Computed values

Compound & System & Theory & Remark & Quadrupole coupling C_Q of ¹⁷O [MHz] & Field-gradient asymmetry η \\
\hline
InGaZnO4 quenched into the amorphous state at 270 K ps⁻¹ & O atom (bonded to 2 In and 2 Ga; 3.30 Å from the defect) at an O vacancy holding two H (charge +2; as one H on metal and a hydroxyl; the missing O was bonded to 1 In, 1 Ga and 2 Zn; nearest metals Ga at 1.8 Å, Zn at 2.1 Å, In at 2.3 Å, Zn at 2.5 Å and Zn at 3.3 Å) & DFT (r2SCAN) & such values missed their lab check; a learned potential made the glass & 2.59 & 0.70 \\